First-principles data

Calculations on the loss of Cl⁻ from LaCl3 on gas-phase electron attachment to leave neutral LaCl2 with B2GP-PLYP-D3(BJ)//ωB97X-D3(BJ) (remark: not checked against measurements) yield a thermochemical threshold at 0 K of 1.72 eV. Calculations on the reaction HfCp(NMe2)3 → C11H22HfN3* + H* (by C-H scission; HfCp(NMe2)3 = (cyclopentadienyl)tris(dimethylamido)hafnium) at a full inhibitor layer of 2,2,6,6-tetramethyl-3,5-heptanedione (enol) (bound by Hthd → C11H19O2* + ½ H2; 1.3 per nm²), less one molecule per cell, on clean (111) facet of Cu (1.48 nm² cell) with r²SCAN+rVV10 (remark: the inhibitors move aside, over an unknown barrier) yield a transition-state C–H distance (reacting atoms) of 1.84 Å, a transition-state H–Cu distance (reacting atoms) of 1.75 Å and a transition-state C–Cu distance (reacting atoms) of 3.03 Å. Calculations on the gas-phase insertion MoH2Cp2 + SiH2 → MoH(SiH3)Cp2 with ωB97X-D3(BJ) yield a Mo Hirshfeld charge (product) of 0.32 e and a Si Hirshfeld charge (product) of 0.08 e. With HISS, we obtain for the point defect Ga(N) in gallium nitride GaN (net spin 2 μB at charge +2 and 3 μB at charge +1) (remark: such barriers missed their lab check, and real ones can be far lower) an Eb,n (classical, CC diagram, q = +2 before capture) of 0.95 eV, a Marcus electron-capture barrier, q = +2 of 0.94 eV and a Marcus barrier for hole capture in charge state +1 of 0.13 eV. With RPBE//r²SCAN+rVV10, we obtain for the reaction Mg(TMEDA)* + 2 Cl* → Mg vacancy + MgCl2(TMEDA)(g) (TMEDA = tetramethylethylenediamine) at a top Mg atom (originally bonded to 5 Cl) on (10-14) MgCl2 surface (1.56 nm² cell) (remark: not checked against measurements) an E_des(etch product) of 0.53 eV. Calculations on near-interface oxygen vacancy in a-HfO2/a-Al2O3 (1.9 Å into the amorphous HfO2 from interface 1, total charge 0, reaction: the O vacancy + H2 → 2 H on its cations) with HISS (remark: one path at one site in one model; not checked against measurements) yield a forward barrier height of 0.13 eV, an Ea,rev of 1.49 eV and a ΔE_rxn of -1.36 eV. With ωB97M-V/SMD//B3LYP-D4, we obtain for the aqueous oxidation of the Si-H bond of Si(OH)-H on an edge of a ten-atom cage cut from silicon and capped with H, as on a (100) face (a cluster model of silicon) by H2O2 (3 further explicit waters, etchant at 1 mol/L, multistep oxidation) (remark: this method missed its lab check) a Gibbs free energy of the reactant complex relative to the separated reactants at 25 °C of 22.9 kJ mol⁻¹, a ΔG(separated reactants → intermediate adduct) at 25 °C of 74.1 kJ mol⁻¹, a relative Gibbs energy of TS2 at 25 °C (forming H-O, breaking Si-H and O-O, transferring H, separated reactants = 0) of 121.1 kJ mol⁻¹ and a ΔG of the product complex vs. separated reactants (25 °C) of -420.4 kJ mol⁻¹. With r²SCAN+rVV10, we obtain for Mg/O co-substituted wurtzite GaN (8.33% of cation sites Mg, 8.33% of anion sites O) (stress-free, one quasi-random Ga44Mg4N44O4 cell, uniform polarization reversal through the layered hexagonal structure) (remark: this method missed its lab check; real films switch at far lower fields) an intrinsic coercive field from the maximum slope of the switching path, forward of 38.5 MV/cm and an intrinsic switching field from the maximum slope of the energy path, backward of 38.2 MV/cm. With optB88-vdW//r²SCAN+rVV10, we obtain for the reaction [C4H4N]* + Hf(NMe2)4 → NMe2* + [C4H4N]Hf(NMe2)3 (Hf(NMe2)4 = tetrakis(dimethylamido)hafnium) at a full inhibitor layer of pyrrole (bound by pyrrole + OH* → C4H4N* + H2O; 3.3 per nm²) on amorphous HfO2 with 6.7 OH/nm² (1.19 nm² cell) (remark: not checked against measurements; one patch of a glass that a learned potential made; other bonds change too) a reaction energy between isolated reactants and isolated products of 0.14 eV. Calculations on the polar Pca2₁ phase of Hf0.5Zr0.5O2 with 6.25 cat.% Sc and compensating vacancies on 1.56% of O sites ((111) film at +2% biaxial strain, one quasi-random Hf15Zr15Sc2O63 cell, uniform polarization reversal through the tetragonal structure) with r²SCAN+rVV10 yield an average anion displacement relative to the cations of 0.498 Å and an effective charge of an anion over its travel of -1.95 e. Calculations on the reaction O-[C3H9Si]* + AlEt3 → O-AlEt2* + [C3H9Si]Et (AlEt3 = triethylaluminium) at a full inhibitor layer of (dimethylamino)trimethylsilane (bound by SiMe3(NMe2) + H* → SiC3H9* + C2H7N; 2.8 per nm²), less one molecule per cell, on amorphous SiO2 with 4.1 OH per nm² (1.45 nm² cell, gas at 10 Pa) with transition-state theory on optB88-vdW//r²SCAN+rVV10 (remark: not checked against measurements; one patch of a glass that a learned potential made; the slab has a lower form; with estimated vibrations) yield a lg(k/s⁻¹) for the reaction starting from the adsorbed state, 250 °C of -10.7. Calculations on gaseous CClBr (name: bromochloromethylene) with binary-encounter-Bethe (BEB) theory on Hartree-Fock orbitals with an ωB97M-V threshold (remark: not checked against measurements) yield a maximum total ionisation cross section by electron impact of 8.67 Å² and an energy of the electron-impact ionisation cross-section maximum of 68 eV. With r2SCAN meta-GGA, we obtain for V_O with added Cl near the a-Al2O3/a-InGaZnO4 interface (2.4 Å into the amorphous InGaZnO4 from interface 1) (remark: one site in one model; a nearby site is lower; a lower state of another sort isn't counted; a lower structure may be missing; not checked against measurements) a passivation reaction energy at the midgap Fermi level of amorphous InGaZnO4, chemical potential set by Cl2 molecules (negative if exothermic) of -1.51 eV and a reaction energy for passivating the defect with HCl and liberating 1/2 H2, Fermi level at the middle of the amorphous InGaZnO4 band gap (exothermic negative) of -0.54 eV. Calculations on a near-interface hydrogen interstitial in HfO2/SiO2/strained Si0.5Ge0.5(001) (lattice-matched in plane to Si) (0.3 Å into the Si0.5Ge0.5 from interface 1, the upper (001) face of Si0.5Ge0.5 against SiO2, bonded to 1 Ge + 1 Si at charge +1, bonded to 1 Si at charge -1) with HSE06 hybrid DFT (remark: one site in one model; a metastable level; a lower state of another sort isn't counted; this method missed its lab check; includes rebonding) yield an ET,vert(0→-1) − EV(Si0.5Ge0.5) of 1.03 eV, a Franck-Condon relaxation energy in charge state -1 after the vertical transition from 0 of 0.82 eV and an offset ΔQ of the potential energy minima in the configuration coordinate diagram, 0/-1 of 12.4 amu^½ Å. With one-shot HSE06 on r²SCAN+rVV10 orbitals and geometries, we obtain for a free-standing (111) film of 5 cation layers cut from polar orthorhombic (Pca21) ZrO2 (polar axis c, with 1 × (O²⁻ added on the positive face and O²⁻ taken off on the negative face) per 46 Å² cell) (remark: not checked against measurements; includes the effect of the field from its faces' net charge) a surface excess energy per unit area relative to the parent crystal, averaged over both sides of 1.290 J m-2, an excess energy over the monoclinic bulk crystal (space group P21/c) of 430.7 meV per cation and a formation energy per surface charge pair, referenced to the bare film (negative values are favorable) of 0.253 eV. Calculations on the reaction Hf-O + NH3 → Hf-NH2 + H-O of one molecule with one Hf-O bond in HfSiO4 with an amorphous structure (at one 1.97 Å bond picked for a low transition state and for a low product, with the attacked Hf bonded to 6 O, and the leaving O to 2 Hf at an angle of 107° to the bond) with r²SCAN on r²SCAN+rVV10 geometries (remark: barely checked against measurements; a learned potential made the glass; other bonds change too; probably about 0.2 eV too low, to judge by coupled cluster on molecules; the search is unsure in glasses with a metal; the attacked bond doesn't fully break) yield a transition state energy ETS (referenced to the free gas and pristine glass) of 0.30 eV.